Calculated properties

| Compound | Case | Functional | Remark | Vibrational frequency of O in the fixed host (lowest of three modes) [cm⁻¹] | Vibrational frequency of O in the fixed host (middle of three modes) [cm⁻¹] | Vibrational frequency of O in the fixed host (highest of three modes) [cm⁻¹] |
|---|---|---|---|---|---|---|
| oxygen interstitial in the subsurface region of Ir(111) | 9 O* per cell, areal density 15.5 nm⁻², weakest-binding one moved to its minimum-energy site in the first 2.15 Å under the surface, other O* staying adsorbed | rev-vdW-DF2 | metastable, as a structure with a displaced host atom lies lower | 670 | 683 | 761 |
| an extra O atom in amorphous Ni55W45 | in one cell, at the most stable site, with nearby atoms W 2.07, W 2.07, Ni 2.09, W 2.09, W 2.23 Å away | r2SCAN | a most stable site has a host atom moved to another place, and a lower one may have been missed; a learned potential made the glass | 340 | 398 | 482 |